{"compound": "a-Ta2O5 (4.7 OH/nm²)", "system": "O atom (bonded to Mo) of intact adsorbed MoO2Cl2, adsorbed at an areal density of 0.79/nm²", "method": "r2SCAN+rVV10", "remark": "one small patch, and a learned potential made the glass; the surface is metastable, as it has a lower form", "bond distance R(O–Mo) [Å]": 1.66, "height z (z = 0 at the top heavy atom of the adsorbate-free surface) [Å]": 0.6}